Computed values

We ran r2SCAN0 on Ga4AlB3P8 (space group Pmm2) and found that its calculated electronic band gap is 2.01 eV.
We ran r2SCAN+D3(BJ) on C7H5Br2NO2 (space group P-1) (-3% axial strain along [001] at fixed cross-section) and found that its calculated electronic band gap is 2.88 eV.
We ran HSE on Ba6IrO (space group P-31m) and found that its calculated electronic band gap is 0.00 eV.
When C18H14O2Se2 (space group P-1) (at 1 GPa) is calculated with HSEsol, the calculated electronic band gap is 1.00 eV.